Q: What does r²SCAN-D4//PBE0-D3(BJ) give for the gas-phase reaction GaH2(SiMe3) → GaH + SiHMe3 (remark: not checked against measurements)?
A: The activation enthalpy at 298 K (one step) is 126.3 kJ/mol.

Task: estimate the r²SCAN+rVV10 result for the band of the twist of NH2 bonded to two Hf (mixed with the wag of NH2 bonded to two Hf; 4 modes per cell) on aminated monoclinic HfO2(001), with 3.8 bridging NH2 and 3.8 bridging OH per nm² (1.1 nm² per periodic cell) (remark: such values missed their lab check in r2SCAN+rVV10).
Answer: harmonic wavenumber of the band's lowest mode 683 cm-1 and harmonic wavenumber of the band's highest mode 692 cm-1

Task: estimate the LAK result for anti-NiAs-type RhB (DFT-r2SCAN optimised crystal structure).
Answer: ballistic conductance per area (across the (0001) plane) 0.479 ×10¹⁵ S/m², ballistic conductance per area (across the (10-10) plane) 0.341 ×10¹⁵ S/m², ballistic conductance per area (across the (11-20) plane) 0.348 ×10¹⁵ S/m² and ballistic conductance per area (across the (10-11) plane) 0.409 ×10¹⁵ S/m²

Q: What does r²SCAN + spin-orbit coupling + Boltzmann transport with a constant relaxation time give for half-Heusler MgCuBi (DFT-r2SCAN optimised crystal structure) (remark: the same calculation in r2SCAN missed its lab check on Hall coefficients for a constant mean free path)?
A: The ordinary weak-field Hall coefficient at 295 K (negative if electron-like) is -9.56 ×10⁻¹⁰ m³/C.

Task: estimate the binary-encounter-Bethe (BEB) theory on Hartree-Fock orbitals with an ωB97M-V threshold result for gaseous CrBr (name: chromium monobromide) (remark: not checked against measurements; Hartree-Fock's electronic state may differ from DFT's).
Answer: peak total electron-impact ionization cross section 8.13 Å² and electron energy at the peak of the ionization cross section 59 eV

Q: What does optB88-vdW//rev-vdW-DF2 give for the dissociation of adsorbed SiH2 into adsorbed SiH and H on Co/Si-terminated CoSi(100) at a preadsorbed Si coverage of 12.8 nm⁻² (slab cell with a surface area of 1.17 nm²) (remark: not checked against measurements; the surface itself rearranges; the layer rearranges into a higher form than its reference, and a lower one may exist)?
A: The reaction energy (each species adsorbed separately) is 0.38 eV.

Task: estimate the r²SCAN+rVV10 result for one Ne atom in non-crystalline Si2N2O (most favorable site in one cell, center to nearest glass atom 3.19 Å before insertion, shortest contact after insertion 3.19 Å for Ne–O, no thermal motion) (remark: a learned potential made the glass).
Answer: harmonic wavenumber of the guest with the glass held still (highest mode) 70 cm-1, harmonic wavenumber of the guest with the glass held still (2nd highest mode) 40 cm-1 and harmonic wavenumber of the guest with the glass held still (3rd highest mode) 30 cm-1

Q: What does LAK on r²SCAN geometries give for a Zn atom (neighbours O at 1.92, 2.01 and 2.01 Å; H at 1.66 Å; nearest metal Zn at 2.57 Å; 1.66 Å from the defect) at interstitial H (charge -1; as H on metal; nearest metals Zn at 1.7 Å, Zn at 1.8 Å, Zn at 2.4 Å, Zn at 2.6 Å and Zn at 2.6 Å) in amorphous 1:1:4 indium-gallium-zinc oxide (remark: such values missed their lab check; a learned potential made the glass; usually not the lowest form at this charge)?
A: The quadrupole coupling C_Q of ⁶⁷Zn is -20.0 MHz and the field-gradient asymmetry η is 0.29.

Q: What does LAK on r²SCAN geometries give for a Ga atom (bonded to 5 O at 1.85 to 2.00 Å) in amorphous In-Ga-O with In:Ga = 1:1 (no defects, quench #4) (remark: such values missed their lab check; a learned potential made the glass)?
A: The quadrupole coupling C_Q of ⁷¹Ga is -13.7 MHz.

Task: estimate the DFT-PBEsol result for the Σ19 (532)[-111] symmetric tilt grain boundary in rock-salt MgO (remark: not checked against measurements).
Answer: grain boundary energy 2.520 J/m²

Q: What does PBE0-D3(BJ)/SMD//B3LYP-D4 give for the aqueous cleavage of the Zn-O bond of Zn(OH)(H2O)2-OZn(OH)(H2O)2 (a cluster model of an oxide of In, Ga, Zn or Sn, such as IGZO or ITO) by water (3 further explicit waters, in pure water, hydrolysis) (remark: this method missed its lab check; the change with temperature is unreliable; the metal has fewer neighbors than in many solids, so may react far more easily than its film; the metal may hold too few waters; ωB97M-V's barriers on metals are below measured ones; forms with a further bridge, which can be much lower, were left out)?
A: The log10 of the Eyring rate per bond in s⁻¹ (80 °C, in pure water) is 7.0 and the log10 of the Eyring rate per bond in s⁻¹ (160 °C, in pure water) is 7.4.

Q: What does DFT (r2SCAN) give for O vacancy with added H near the amorphous Al2O3/amorphous InGa3Zn2O8 interface (4.9 Å into the a-InGa3Zn2O8 from interface 1) (remark: one site in one model; a lower structure may be missing; the passivant doesn't stay bonded at the defect; includes a wider rearrangement of the stack; its depth differs with its charge; not checked against measurements)?
A: The binding energy (positive if bound) relative to interstitial H 5.5 Å into the amorphous InGa3Zn2O8 (Fermi level at the VBM of amorphous InGa3Zn2O8) is 0.00 eV, the binding energy (positive if bound) relative to interstitial H 5.5 Å into the amorphous InGa3Zn2O8 (Fermi level at mid-gap of amorphous InGa3Zn2O8) is 0.00 eV and the binding energy (positive if bound) relative to interstitial H 5.5 Å into the amorphous InGa3Zn2O8 (Fermi level at the CBM of amorphous InGa3Zn2O8) is 0.00 eV.

Task: estimate the binary-encounter-Bethe (BEB) theory on Hartree-Fock orbitals with an ωB97M-V threshold result for gaseous Ru(acac)(cod) (name: (acetylacetonato)(1,5-cyclooctadiene)ruthenium) (remark: not checked against measurements; Hartree-Fock's electronic state may differ from DFT's).
Answer: total electron-impact ionization cross section at 8 eV 0.153 Å², total electron-impact ionization cross section at 10 eV 0.666 Å², total electron-impact ionization cross section at 12 eV 2.21 Å², total electron-impact ionization cross section at 15 eV 5.58 Å², total electron-impact ionization cross section at 20 eV 13.3 Å² and total electron-impact ionization cross section at 30 eV 25.4 Å²

Q: What does rev-vdW-DF2 give for interstitial B in the Cu(111) subsurface (B coverage of 2.0 atoms/nm², most favorable site at most 2.15 Å beneath the surface) (remark: this method missed its lab check on pure metals)?
A: The absorption energy (B taken from gaseous BH3 minus 3/2 H2, negative if exothermic) is 0.31 eV and the energy relative to B on the surface is -0.66 eV.

Q: What does DFT-PBEsol give for V_Ti-mediated Pd_Ti diffusion in C54 TiSi2 (path: the lowest for long-range travel) (remark: a rival form or path lies close; not checked against measurements)?
A: The migration barrier at a hydrostatic volume change of -1.5% is 4.472 eV, the migration barrier at a hydrostatic volume change of +1.5% is 4.235 eV, the migration barrier at -2% biaxial strain in the (001) plane is 4.555 eV, the migration barrier at +2% biaxial strain in the (001) plane is 4.064 eV, the migration barrier at -1% strain under uniaxial stress along [100] is 4.417 eV and the migration barrier at +1% strain under uniaxial stress along [100] is 4.277 eV.

Task: estimate the r²SCAN+rVV10 result for Mo_6 cluster on the clean α-Al2O3(0001) surface (most favorable lying-down configuration) (remark: the flat form isn't level).
Answer: shortest Mo-Mo distance within the cluster 2.16 Å, shortest distance to a surface O atom 2.14 Å, net Bader charge on the cluster 0.44 e, net Hirshfeld spin moment on the cluster 0.0 μB and adhesion energy against the free cluster frozen in this shape (positive if bound) 9.36 eV